{"compound": "Ga1 Hf4 N3", "space_group": "P63/mmc", "method": "r2SCAN meta-GGA", "volume per atom [Å3/atom]": 13.5}
{"compound": "Fe1 Na1 O4 Sn1", "space_group": "Pmc21", "method": "HSE06 hybrid DFT", "volume per atom [Å3/atom]": 11.2}
{"compound": "Ba3 Cu1 Zn3", "space_group": "Imm2", "method": "r2SCAN+rVV10", "volume per atom [Å3/atom]": 31.0}
{"compound": "KIn2Ga2", "space_group": "I4/mmm", "method": "r2SCAN+rVV10", "volume per atom [Å3/atom]": 24.8}
{"compound": "Ag5 In1 Sn1", "space_group": "P21/m", "method": "r2SCAN meta-GGA", "volume per atom [Å3/atom]": 18.9}
{"compound": "Br3 Na1 Sr1", "space_group": "Cmcm", "method": "r2SCAN meta-GGA", "volume per atom [Å3/atom]": 29.9}
{"compound": "Ag2 Ga2 Se3 Te1", "space_group": "C2", "method": "HSE06+D3", "volume per atom [Å3/atom]": 25.2}
{"compound": "LaAl", "space_group": "Cmcm", "method": "r2SCAN meta-GGA", "volume per atom [Å3/atom]": 26.5}